{"compound": "Mn5B3", "space_group": "I4/mcm, No. 140", "method": "DFT-r2SCAN", "average volume per atom [Å3/atom]": 9.1}